Computed values

Task: estimate the r2SCANh result for rhombohedral CuZn8Al15O32 [R-3m, No. 166].
Answer: crystallographic density D_x 4.75 g/cm^3 and formation energy ΔE_cp relative to the most competing phases 0 meV atom⁻¹